Calculated properties

BiSbS3 (R3m), +1.5% uniaxial strain along [1-100] by vdW-DF-cx -> strain energy per atom 1.222 meV per atom, σ$_{uniaxial}$ (tensile > 0) 1.049 GPa
ordered Mg$_{0.5}$Cd$_{0.5}$F$_{2}$ (Cmmm, no. 65), ε$_{biax}$ = +0.5% in the (001) plane by PBE -> strain energy per atom 0.315 meV per atom, mean biaxial stress (tension positive) 0.745 GPa
Zn$_{5}$S$_{3}$SeTe (Imm2, no. 44), biaxially strained by -1.5% in the (001) plane, cell otherwise fixed by WC -> strain energy per atom 5.072 meV per atom, mean biaxial stress (tension positive) -2.672 GPa
ordered AlP$_{0.25}$As$_{0.75}$ (Amm2, no. 38), ε$_{biax}$ = +0.75% in the (001) plane by PET-OMat-S+D3(BJ) (machine-learned potential) -> strain energy per atom 0.841 meV per atom, mean biaxial stress (tension positive) 0.808 GPa
ordered Sc$_{0.5}$In$_{0.5}$N (R$\bar{3}$m, no. 166), biaxially strained by +2.4% in the (0001) plane, cell otherwise fixed by PBE -> strain energy per atom 18.42 meV per atom, mean biaxial stress (tension positive) 9.858 GPa
Ti$_{2}$TaVSi$_{4}$ (Pmmm, no. 47), uniaxial [100] strain of +2.4%, laterally clamped by PET-OMat-S (machine-learned potential) -> strain energy per atom 6.161 meV per atom, σ$_{uniaxial}$ (tensile > 0) 5.460 GPa
ordered W$_{0.5}$Mo$_{0.5}$S$_{2}$, freestanding sheet, in-plane ε$_{xx}$ = ε$_{yy}$ = +1% by Stillinger-Weber (force field) -> strain energy per atom 2.502 meV per atom, avg. in-plane σ$_{2D}$ (tension > 0) 1.384 N/m
Hf$_{2}$GeSiO$_{8}$ (Pm, no. 6), sheared by +4.5% between the [001] and [010] axes by PBEsol -> strain energy per atom 8.346 meV per atom, σ$_{shear}$ 5.642 GPa
CdS (P6$_{3}$/mmc, no. 194), uniaxial [11$\bar{2}$0] strain of +2%, laterally clamped by PBEsol -> strain energy per atom 2.146 meV per atom, σ$_{uniaxial}$ (tensile > 0) 2.037 GPa
W3MoO12 (P4), +1.5% biaxial strain in the (001) plane by MACE-MPA-0 (machine-learned potential) -> strain energy per atom 4.251 meV per atom, mean biaxial stress (tension positive) 4.230 GPa
Cd$_{5}$HgS$_{3}$Te$_{3}$ (P3m1, no. 156), biaxially strained by +2% in the (11$\bar{2}$0) plane, cell otherwise fixed by PBE -> strain energy per atom 6.104 meV per atom, mean biaxial stress (tension positive) 1.714 GPa
Pb$_{2}$ZrTiO$_{6}$ (Pmm2, no. 25), biaxially strained by +1.5% in the (010) plane, cell otherwise fixed by MACE-MPA-0 (machine-learned potential) (remark: doubtful: it relaxed to a cell whose proportions differ from the given one's by over 8%) -> strain energy per atom 3.432 meV per atom, mean biaxial stress (tension positive) 2.373 GPa